First-principles data

DFT-PBEsol predicts that the (010) face of ScTiN (scandium titanium nitride) in Pnma, orthorhombic (9.4 Å slab) has a work function of 3.02 eV.

DFT-PBEsol gives the Mg-Pd-Al compound Mg$_{4}$PdAl in I422, tetragonal a density of states N(E) averaged over approximately E$_{F}$ ± 0.2 eV of 0.323 states/eV per atom.

SOGGA predicts that the (100) surface of AgSn4Sb5 in I4/mmm (8.5 Å film) has a density of states N(E) averaged over approximately E$_{F}$ ± 0.2 eV of 0.296 states/eV per atom.

MS0 gives a neutral Ge vacancy (site 1 of 4) in SnGe4S2Te3 in Cm (30-atom cell, from the pure elements) (remark: doubtful: it includes the strain energy of another functional's geometry) an E$_{f}$ of -0.05 eV.

DFT (LDA) gives a 2D form of indium sesquitelluride in P1, triclinic (3 monolayers) (remark: doubtful) an ionization energy of 5.46 eV.

DFT-HSE06 gives a Va$_{\mathrm{Ti}}^{0}$ center (15-fold site) in Ti$_{3}$SnN (titanium tin nitride) in Cmcm, orthorhombic (30-atom supercell) a density of states N(E) averaged over approximately E$_{F}$ ± 0.4 eV of 0.412 states/eV per atom.

DFT-r2SCAN gives La$_{2}$PdAs (lanthanum palladium arsenide) in Cmcm, orthorhombic a cell length a of 4.197 angstrom, a b-axis lattice constant of 24.27 angstrom, a cell length c of 4.409 angstrom, a D$_{calc}$ of 6.791 g/cm3, a mean nearest-neighbor separation of 2.976 angstrom and a shortest nearest-neighbor distance of 2.884 angstrom.

DFT-r2SCAN predicts that Zn substituting for Co (next to 11 Co and 1 Si) in Co8Si in I4/mmm (1 in 24) has a substitution energy E$_{sub}$ of 0.32 eV.

DFT-PBEsol gives the (101) face of Sc-Zr compound Sc$_{4}$Zr$_{5}$ in I4/mmm, tetragonal (8.1 Å slab) a work function of 3.38 eV.

MGGAC predicts that a sheet of HfZr3S8 in P2/m (1 layer) has a calculated VBM–CBM gap of 1.84 eV.

DFT-HSE06 predicts that the (100) surface of Co2PdNi in I-4m2 (5.4 Å film) (remark: doubtful: the cells may be in different spin or electronic states, so their differences needn't come from the stated change) has a net spin moment of 1.37 μB/atom.

DFT-r2SCAN gives a (100) film of CsCdAs (about 9 Å thick (on the ordered crystal's own axes), with Sb for the outermost As) an electron affinity χ of 2.28 eV.

DFT-r2SCAN gives BaPb$_{3}$SeS$_{3}$ in I4/mmm, tetragonal an E$_{form}$ of -1.09 eV/atom.

DFT (LDA) predicts that the Pu-Pt compound Pu$_{2}$Pt in Pnma, orthorhombic (remark: doubtful: it includes the strain energy of another functional's geometry) has an E$_{form}$ of -0.51 eV/atom.

DFT-HSE06 gives an O$_{\mathrm{S}}$ center in a sheet of BiSF (dopant: O, 25%) a calculated largest gap near E$_{F}$ of 2.538 eV and a calculated ε(lowest unoccupied) − ε(highest occupied) of 2.538 eV.

DFT-PBEsol predicts that the (110) surface of Sc6As2S in C2/m (10.6 Å film) has a γ$_{surf}$ of 1.55 J/m².